Calculated properties

formula  symmetry  system  method  remark  result
amorphous In-Zn mixed oxide with a molar In-to-Zn ratio of 1:3  -  O atom (bonded to 1 In and 3 Zn; 2.88 Å from the defect) at interstitial H (charge -1; as H on metal; nearest metals Zn at 1.6 Å, In at 1.9 Å, Zn at 2.7 Å, Zn at 3.0 Å and Zn at 3.1 Å)  r²SCAN  not checked against measurements; a learned potential made the glass; usually not the lowest form at this charge; without the cell's charged background, about 0.2 eV higher per unit of positive charge; with the core hole its sign may differ  O 1s binding energy shift without final-state effects, relative to the O average in the defect-free film -0.01 eV; initial-state oxygen 1s core-electron binding energy minus that of the same atom without the defect -0.11 eV
N2H4 decomposition (N2H4* → 2 NH2*) on Mo(110) predosed with 2.3 EtCp per nm²  -  1.75 nm² cell  rev-vdW-DF2  this method missed its lab check on clean surfaces' barriers; any barrier to entering the layer is left out  E_TS relative to the gas-phase reactant -0.69 eV
zinc blende Si0.5Ge0.5  F-43m  phosphorus substituting for germanium neighboring an interstitial oxygen atom, an ordered alloy, charge +1, Cs symmetry, atom: the defect's O, with 1 Si and 1 Ge as neighbours  r²SCAN  -  Si–O–Ge bond angle 142 deg
ordered AlSb0.125As0.875  F-43m  bismuth substituting for aluminum, an ordered alloy, on the 16e site with 4 As neighbours at a mean 2.48 Å, with the pure elements as reservoirs  HSE06  not checked against measurements  defect formation energy E^f for a mid-gap Fermi level 2.50 eV; equilibrium charge state for a mid-gap Fermi level 0.00 e; formation energy at the VBM for charge state +2 1.59 eV; formation energy at the VBM for charge state +1 1.78 eV; formation energy at the VBM for charge state 0 2.50 eV
luzonite Ga0.75Al0.25As  -  copper substituting for gallium, an ordered alloy  HSE06  -  Cu–As nearest-neighbour bond length for charge 0 2.36 Å; Cu off-site displacement, q = 0 0.08 Å; Cu–As nearest-neighbour bond length for charge -1 2.39 Å; Cu off-site displacement, q = -1 0.02 Å; Cu–As nearest-neighbour bond length for charge -2 2.38 Å; Cu off-site displacement, q = -2 0.00 Å
amorphous phase of In-Ga-Zn-O with 10:1:1 cation stoichiometry  -  Zn atom (neighbours O at 2.02, 2.05, 2.07, 2.11 and 2.42 Å; H at 1.85 Å; nearest metal Ga at 2.82 Å; 1.85 Å from the defect) at interstitial H (charge -1; as H on metal; nearest metals Zn at 1.9 Å, Ga at 2.0 Å, In at 2.1 Å, In at 3.1 Å and In at 3.1 Å)  HSE06 ΔSCF on r2SCAN geometries  not checked against measurements; a learned potential made the glass; usually not the lowest form at this charge; without the cell's charged background, about 0.2 eV higher per unit of positive charge  Zn 2p BE shift vs. mean Zn BE of the defect-free film 0.36 eV
aqueous-phase reaction InCl2(H2O)-NHIn(OH)2(H2O) + H2O2 breaking the In-N bond but not the O-O bond of H2O2 (cluster model of InN)  -  3 further explicit waters, etchant at 1 mol/L, a path on which the metal first binds the new group  ωB97M-V/C-PCM//B3LYP-D4  this method missed its lab check; includes the metal's uptake of water; the metal may hold too few waters; forms with a further bridge, which can be much lower, were left out  Gibbs free energy of the reactant complex relative to the separated reactants at 25 °C -47.0 kJ mol⁻¹; Gibbs energy of activation for TS1 measured from the separated reactants (In-O formation and H transfer, 25 °C) -40.5 kJ mol⁻¹; G(intermediate) − G(separated reactants) at 25 °C (bond intact, new non-aqua ligand on the metal) -55.7 kJ mol⁻¹; free energy of the second transition state (In–N bond breaking and 2 hydrogen transfers) with respect to the isolated reactants at 25 °C 4.8 kJ mol⁻¹; relative Gibbs energy of the post-reaction complex (25 °C, separated reactants as zero) -73.2 kJ mol⁻¹
amorphous In2O3  -  O atom (bonded to 3 In; 1.61 Å from the defect) at interstitial H (charge +1; as a hydroxyl; nearest metals In at 2.5 Å, In at 2.6 Å, In at 2.7 Å, In at 2.8 Å and In at 2.9 Å)  LAK on r2SCAN geometries  such values missed their lab check; a learned potential made the glass  ¹⁷O C_Q 3.09 MHz
amorphous In-Ga oxide (In:Ga = 1:5)  -  Ga atom (bonded to 4 O; to 5 O without the defect; 3.33 Å from the defect) at interstitial H (charge +1; as a hydroxyl; nearest metals Ga at 2.5 Å, In at 2.6 Å, Ga at 2.6 Å, Ga at 2.7 Å and In at 2.8 Å)  LAK on r2SCAN geometries  such values missed their lab check; a learned potential made the glass; the sign means little, as η is near 1  ⁷¹Ga quadrupole coupling C_Q (eQV_zz/h) -20.9 MHz
pristine (10-10) face of AlN  -  ordered monolayer of the amine C18H39N (R-NH2 → RNH2*, R = octadecyl), 4.32 molecules per nm², 2 per cell  BEEF-vdW on rev-vdW-DF2 geometries  this kind of calculation missed its lab check; such changes were mostly too negative; protons moved, so the layer isn't quite the equation's product  Φ_coated − Φ_uncoated (step in E_vac at zero band bending) -0.35 eV
silicon (001) (clean, 2x1 reconstruction)  -  band of the Ge-Si stretch of SiH2 bonded to C and Ge (one mode per cell) at the reacting site after the step SiH3CH3(g) → SiH2CH3* + H* (at neighbouring atoms of two dimers in one row (bare Si and bare Ge)), 2.4 nm² cell  r2SCAN+rVV10  not checked against measurements; the product may have lower forms  out-of-plane IR intensity per cell 0.3 km/mol
t-Hf0.5Zr0.5O2 (P42/nmc) co-doped on the anion sublattice with 1.56% N and 1.56% F  -  stress-free, one quasi-random Hf16Zr16O62NF cell  HSE06 on r2SCAN+rVV10 geometries  not checked against measurements  highest occupied electronic level measured from that of the polar Pca2_1 structure, with energies lined up at the anions 0.02 eV; CBM relative to the polar Pca21 phase's CBM, anion-aligned 0.07 eV
α-As2Se3  -  niobium substituting for arsenic, on the 4e site with 3 Se neighbours at a mean 2.43 Å, with the pure elements as reservoirs  HSE06  a hybrid suits this metal reservoir poorly; not checked against measurements  formation energy at the VBM for charge state -2 2.67 eV
wz-CdSe (P6_3mc) with Al substituting on 6.25% of the Cd sites, 1.1×10²¹ cm⁻³  -  periodic array of neutral dopants, at the undoped r2SCAN+rVV10 lattice, no spin-orbit coupling  TASK on r2SCAN geometries  not checked against measurements  rms electron–defect scattering matrix element of the dopant multiplied by supercell volume Ω, for q = 0.45 Å⁻¹ at 0.98 eV from the conduction band edge 96 eV Å³
ZrO2:(Sc,W) in the polar Pca2₁ phase, on 12.5% and 6.25% of cation sites respectively  -  stress-free, one quasi-random Zr26Sc4W2O64 cell  PBEsol  -  average low-frequency dielectric constant at constant strain 27.5; ε_11^S (static, a = long axis) 22.9; static dielectric constant along b at fixed strain 30.3; ε_33^S (static, polar axis c) 29.4
bare (11-20) face of AlN  -  neutral Sb atom on N's site, 1.07 nm² cell  HSE06-D3(BJ)//r2SCAN+rVV10  includes a rearrangement of the surface; its k-points omit Γ, so the gap may be too wide  theoretical gap of the thin slab with its surface states (with Sb in the fifth atomic layer) 3.23 eV; highest occupied level of the slab (with Sb in the fifth atomic layer, relative to vacuum) -5.06 eV; lowest unoccupied level of the slab (with Sb in the fifth atomic layer, relative to vacuum) -1.84 eV
HfF4(-111)  -  reaction Hf* + 4 F* + 4 Si(CH3)3(OCH3)(g) → Hf vacancy + Hf(OCH3)4(g) + 4 SiF(CH3)3(g) at a top Hf atom (originally bonded to 6 F), 1.78 nm² cell  ωB97M-V//r2SCAN+rVV10  r2SCAN+rVV10 missed its lab check on which materials etch  overall reaction energy per atom removed 2.67 eV
amorphous phase of In-Ga-Zn-O with 1:1:4 cation stoichiometry  -  O atom (of a hydroxyl; neighbours Zn at 2.07 Å (which has 5 O), In at 2.25 Å (4 O), In at 2.27 Å (6 O); H at 0.984 Å; 0.98 Å from the defect) at an O vacancy holding two H (charge +2; as one H on metal and a hydroxyl; the missing O was bonded to 2 In and 2 Zn; nearest metals In at 1.9 Å, Zn at 2.1 Å, Zn at 2.2 Å, Ga at 3.1 Å and In at 3.2 Å)  r2SCAN ΔSCF  a learned potential made the glass; without the cell's charged background, about 0.2 eV higher per unit of positive charge  O 1s BE shift vs. mean O BE of the defect-free film 0.86 eV
interstitial H atom in the vicinity of the a-Y2O3/a-SiO2 interface  -  3.9 Å into the amorphous SiO2 from interface 1, bonded to 1 O at charge +1, bonded to 1 Si at charge -1, Fermi level at the VBM of amorphous Y2O3, against H2 molecules  HSE06  one site in one model; its depth differs with its charge; not checked against measurements  defect formation energy E_f for q = -1 4.53 eV
wurtzite GaN  P63mc  Mn on Ga's site next to interstitial N, charge 0, spin 5/2, about C1 symmetry, nucleus: Ga with 4 N at 1.93 to 1.96 Å, 3.1 Å from the atom with the most spin  r2SCAN on HSE06 geometries  a state with opposed spins is lower; not HSE06's ground state; the isotropic part lacks core polarization; in a test radical the isotropic part was over 25% off the all-electron value  isotropic hf interaction constant a of ⁶⁹Ga 11.9 MHz; anisotropic part (A∥ − a_iso)/2 of the ⁶⁹Ga hyperfine interaction 0.81 MHz
amorphous In-Zn oxide (In:Zn = 1:5)  -  In atom (with a share of the trapped electrons; neighbours O at 2.16, 2.18, 2.18 and 2.29 Å; nearest metal Zn at 2.65 Å; 2.1 Å from the defect) at an O vacancy holding one H (charge -1; as H on metal; the missing O was bonded to 1 In and 3 Zn; nearest metals Zn at 1.6 Å, Zn at 1.9 Å, In at 2.1 Å, Zn at 2.5 Å and Zn at 3.1 Å)  r²SCAN  not checked against measurements; a learned potential made the glass; it may ionize in a larger cell; metals trap two of the electrons, and in HSE06 such forms are almost never as stable as charge +1; without the cell's charged background, about 0.2 eV higher per unit of positive charge; with the core hole its sign may differ  In 1s binding energy shift without final-state effects, relative to the In average in the defect-free film -0.02 eV; initial-state indium 1s core-electron binding energy minus that of the same atom without the defect -0.16 eV
gaseous Sr(allyl)2  -  name: bis(allyl)strontium  G0W0@ωB97X-D3(BJ)//ωB97X-D3(BJ)  -  negative of the energy of occupied level 1 relative to vacuum, counted from the highest, degenerate levels grouped 7.3 eV
reaction Al(CH3CH(CH2)CH3)3Cl* → Al(CH3CH(CH2)CH3)3* + Cl* on Al/Cu-terminated η2-CuAl(001) (axes b < c < a)  -  -  harmonic transition-state theory on RPBE//rev-vdW-DF2  a pose with a barely broken bond is lower  log₁₀(k_−1/s⁻¹), reverse step, per site with θ = 1 for each reacting adsorbate, T = 300 °C 6.7
ferroelectric orthorhombic HfO2  -  lanthanum substituting for hafnium neighboring the oxygen vacancy, in its lowest form at each charge  r²SCAN  the supercell may bias an open shell's anisotropy; not checked against measurements  rate of change of formation energy with (001) in-plane biaxial tensile strain at charge 0 -150 meV/%; dE_f/dε (uniaxial stress ∥ [100], tensile ε > 0, q = 0) -52 meV/%
N_Si–H near the SiO2-on-Si(001) interface, model 2  -  8.3 Å into the Si from interface 1  r²SCAN  one site in one model; one charge is only metastable; the passivant doesn't stay bonded at the defect; the same calculation in HSE06 missed its lab check  trap energy E_T − E_V for the +1/0 transition, referenced to the Si valence band -0.61 eV
Sb-doped 2H-MoSe2 (P63/mmc, 6.25% of Se sites substituted, 2.0×10²¹ cm⁻³)  -  bulk layered crystal, periodic array of neutral dopants, at the undoped r2SCAN+rVV10 lattice, no spin-orbit coupling  LAK on r2SCAN+rVV10 geometries  the same calculation in HSE06 missed its lab check  theoretical bandgap shift upon doping, measured between the host-like band edges -0.115 eV
amorphous In-Ga mixed oxide with a molar In-to-Ga ratio of 2:1  -  In atom (bonded to 5 O; 3.85 Å from the defect) at an O vacancy (charge +2; the missing O was bonded to 1 In and 2 Ga; nearest metals Ga at 2.6 Å, In at 2.7 Å, In at 2.9 Å, Ga at 2.9 Å and Ga at 3.5 Å)  r²SCAN  such values missed their lab check, which had only other elements; a learned potential made the glass; includes a lasting rearrangement of the glass  ¹¹⁵In quadrupole coupling C_Q (eQV_zz/h) 113 MHz; EFG asymmetry parameter η 0.67
amorphous In-Zn mixed oxide with a molar In-to-Zn ratio of 2:1  -  In atom (bonded to 6 O; to 4 O without the defect; 3.90 Å from the defect) at an O vacancy (charge +2; the missing O was bonded to 3 In; nearest metals In at 2.0 Å, In at 2.5 Å, In at 3.4 Å, In at 3.5 Å and In at 3.7 Å)  r²SCAN  not checked against measurements; a learned potential made the glass; without the cell's charged background, about 0.2 eV higher per unit of positive charge; with the core hole its sign may differ  In 1s binding energy shift without final-state effects, relative to the In average in the defect-free film -0.20 eV; initial-state indium 1s core-electron binding energy minus that of the same atom without the defect -0.35 eV
amorphous Ga-Zn mixed oxide with a molar Ga-to-Zn ratio of 2:1  -  Ga atom (bonded to 4 O; 3.52 Å from the defect) at an O vacancy (charge 0; the missing O was bonded to 2 Ga and 1 Zn; nearest metals Ga at 1.4 Å, Ga at 1.7 Å, Zn at 2.1 Å, Ga at 3.5 Å and Ga at 3.8 Å)  LAK on r2SCAN geometries  such values missed their lab check; a learned potential made the glass  ⁷¹Ga quadrupole coupling C_Q (eQV_zz/h) 15.7 MHz
anatase TiO2 (I41/amd) with Cl on 3.12% of the O sites (1.8×10²¹ cm⁻³)  -  periodic array of neutral dopants, at the undoped r2SCAN lattice, site symmetry m, no spin-orbit coupling  r²SCAN  not checked against measurements  shift caused by doping in the lowest of the levels split from the top of the valence band -0.138 eV; spectral weight of the lowest VBM-derived level 33 %; energy of the second-lowest VBM-derived level in the doped crystal relative to the undoped VBM -0.033 eV; spectral weight carried by the second-lowest component of the split valence band maximum 41 %
In1 P1  F-43m  ordered alloy with Al substituting for 1 of 8 In atoms, neutral In7AlP8 cell of symmetry F-43m, in tension along [111], other stresses relaxed  r²SCAN  -  volume change at 1% tensile strain 0.6 %; volume change at 2.5% tensile strain 1.4 %; volume change at 5% tensile strain 2.9 %; volume change at 7.5% tensile strain 4.5 %; volume change at 10% tensile strain 6.3 %; volume change at 12.5% tensile strain 8.3 %
orthorhombic (Pca2_1) ZrO2(111) ferroelectric capacitor with Ru(0001) electrodes at zero bias  -  6 cation planes thick, hcp Ru strained to fit the film, abrupt single-domain model, polarization counted from cubic fluorite, with 1/2 O added and 1/2 H added for each outermost cation at its top interface, polarized away from the top interface  RPBE on r2SCAN+rVV10 geometries  not checked against measurements  n-type Schottky barrier shift at the top interface with respect to the stoichiometric case 0.30 eV